Task: estimate the r2SCAN result for Sc3Pd4Zn in R-3m.
Answer: L* 70, CIELAB a* (+ red, − green) 3, b* (CIELAB color) 17 and C* 18

Task: estimate the r2SCAN+rVV10 result for Sr6Sb3O2 in I4/mmm.
Answer: L* 51, CIELAB a* (+ red, − green) -2, b* (CIELAB color) -7 and C* 7

Q: What does r2SCAN give for Mg5Sn3 in Cmmm?
A: The L* is 86, the CIELAB a* (+ red, − green) is 1, the b* (CIELAB color) is -3 and the C* is 3.

Q: What does r2SCAN give for ZrVB4 in P6/mmm?
A: The L* is 75, the CIELAB a* (+ red, − green) is 1, the b* (CIELAB color) is 3 and the C* is 4.

Q: What does r2SCAN give for HfIrGa in Pnma?
A: The L* is 74, the CIELAB a* (+ red, − green) is 4, the b* (CIELAB color) is -3 and the C* is 5.

Task: estimate the r2SCAN result for ZrCuAl in Imm2.
Answer: L* 74, CIELAB a* (+ red, − green) 0.00, b* (CIELAB color) 5 and C* 5

Q: What does r2SCAN give for BaCu3 in P6_3/mmc?
A: The L* is 77, the CIELAB a* (+ red, − green) is 4, the b* (CIELAB color) is 1 and the C* is 4.

Q: What does r2SCAN give for LaZnAl3 in I-4m2?
A: The L* is 81, the CIELAB a* (+ red, − green) is 1, the b* (CIELAB color) is -3 and the C* is 3.